hydroxylated (001) face of monoclinic-phase HfO2 bearing 7.6 bridging OH groups per square nanometer, N atom (in C11H24N3Zr; bonded to H, 2 C and Zr; donating an H bond to O) of reacted ZrCp(NMe2)3 (turned into C11H24N3Zr (with H from the slab, on Hf and O)), coverage 0.95 per nm²; r²SCAN ΔSCF on r²SCAN+rVV10 geometries (remark: not checked against measurements; other products may be lower); ΔBE N 1s vs. isolated ZrCp(NMe2)3 molecule (N bonded to 2 C and Zr, 3-atom average) 2.34 eV; initial-state part of the N 1s shift (relative to N bonded to 2 C and Zr in gaseous ZrCp(NMe2)3, a mean over 3 such atoms) 2.61 eV; final-state (screening) part of the N 1s shift (relative to N bonded to 2 C and Zr in gaseous ZrCp(NMe2)3, a mean over 3 such atoms) -0.27 eV
indium phosphide, vacancy–N complex (V_{P}–N_{P}), charge -1, atom: N with 4 In at 2.22 to 2.28 Å, part of the defect; PBEsol ΔSCF on r²SCAN geometries (remark: such values missed their lab check; one k-point can split like atoms by about 0.3 eV); N 1s binding energy minus that of nitrogen substituting for phosphorus in charge state 0 -0.48 eV
α-cristobalite SiO2(101) with 4.9 OCH3 per nm², N atom (in C6H6N; bonded to H and C, and to C of the surface; accepting an H bond from O, donating an H bond to O) of reacted aniline (split into C7H9N (with CH3 from the slab, with no bond to the surface) and H (on O)), coverage 0.61 per nm²; HSE06 ΔSCF on r²SCAN+rVV10 geometries (remark: not checked against measurements; other products may be lower); N 1s core-electron binding energy shift ΔCEBE relative to N with 2 H and C as bonded neighbours in aniline vapour -1.29 eV
disilicon dinitride oxide (No. 36), Sc substituting for Si (Sc_{Si}), charge -1, atom: N with 2 Si at 1.66 Å and 1 Sc at 2.00 Å, 2.0 Å from the defect; HSE06 ΔSCF on r²SCAN geometries (remark: such values missed their lab check); N 1s core-level shift relative to the perfect crystal -2.01 eV